Computed values

optB88-vdW gives HfW₂Si₂C₅ (space group P3m1, trigonal) an average volume per atom of 13 Å³/atom.
hybrid DFT (HSE06) predicts that AlZn₂AgSr (space group Imm2, orthorhombic) has a N(E) within ~0.2 eV of EF of 0.431 states/eV per atom.
hybrid DFT (HSE06) gives Sn9Si (space group R3m) a N(E) within ~0.2 eV of EF of 0.031 states/eV per atom.
DFT-PBEsol gives GaRbBrCl₂ (space group P1, triclinic) a relative permittivity εr (electronic contribution, averaged over directions) of 2.812 and a mean long-wavelength refractive index of 1.677.
DFT (r2SCAN) predicts that In4AlAs5 (space group I-4) has a lowest optical-branch frequency at the BZ center (negative for an imaginary mode) of 64.63 cm-1, an orientation-averaged phonon thermal conductivity at 300 K of 15.10 W m⁻¹ K⁻¹, an in-plane (⊥ c) lattice thermal conductivity at 300 K of 15.31 W m⁻¹ K⁻¹, a κL along the c axis at 300 K of 14.68 W m⁻¹ K⁻¹ and a mean κ_lat of the monoisotopic crystal at T = 300 K of 15.12 W m⁻¹ K⁻¹.
DFT (r2SCAN) gives CaAuGe (space group P63/mmc) (on the lattice of CaPtGe) a N(E) within ~0.2 eV of EF of 0.717 states/eV per atom, a direction-averaged ωp of 5.475 eV, a bare in-plane plasma frequency ωp,ab of 5.996 eV, an intraband plasma energy for polarisation parallel to the c axis of 4.247 eV, a ρ × λ (directional average) of 10.73 10⁻¹⁶ Ω m² and a resistivity–mean free path product in the basal plane of 10.23 10⁻¹⁶ Ω m².
DFT (r2SCAN) predicts that AlCuAg₂ (space group Imm2, orthorhombic) has a mass per unit volume of 8.410 g/cm³, a mean nearest-neighbor separation of 2.601 Å, a unit-cell parameter a of 3.099 Å, a unit-cell edge length b of 4.434 Å, a c lattice constant of 8.802 Å and an average nearest-neighbor distance at the 12-coordinate Al site of 2.808 Å.
CHGNet 0.3.0 (machine-learned potential) predicts that Ca₆La₃SrBa₂ (space group I4mm, tetragonal) (-1.5% (110) biaxial strain) has a lowest optical-branch frequency at the BZ center (negative for an imaginary mode) of 34.54 cm-1.
hybrid DFT (HSE06) gives AuAg₂Pt₃Ca₃Sr₃ (space group C2, monoclinic) (+2.4% (100) biaxial strain, out-of-plane dimension fixed) a theoretical band-gap energy of 0.0 eV.
OFR2 gives Ti4GeC2Sb (space group P-6m2) an average volume per atom of 14 Å³/atom.
HISS predicts that Heusler InAu₂Y has a theoretical band-gap energy of 0.0 eV.
hybrid DFT (HSE06) predicts that Al₃Cu₃NbTa (space group P4mm, tetragonal) has a formation energy of 0.0 eV/atom.
DFT (r2SCAN) predicts that InTi₂B₆ (space group R-3m, rhombohedral) has a formation energy of -0.4 eV/atom.
DFT-PBEsol predicts that Ni₆HfGe (space group P-6m2, hexagonal) (remark: without LO-TO splitting) has an ω_max(Γ) of 275 cm-1.
DFT (r2SCAN) gives Zr₂CuN (space group R-3m, rhombohedral) a resistivity–mean free path product in the basal plane of 16.99 10⁻¹⁶ Ω m² and a product of resistivity and electron mean free path along the c direction of 19.91 10⁻¹⁶ Ω m².
hybrid DFT (HSE06) gives InMoHf₂ (space group P4/mmm, tetragonal) (6 GPa) an average volume per atom of 19 Å³/atom.